First-principles data

MnIn2TiO6 (space group R3); r2SCAN+U; rms vibrational amplitude of oxygen in the c direction at 298 K 0.083 Å; root-mean-square displacement of oxygen perpendicular to the c axis at 298 K 0.075 Å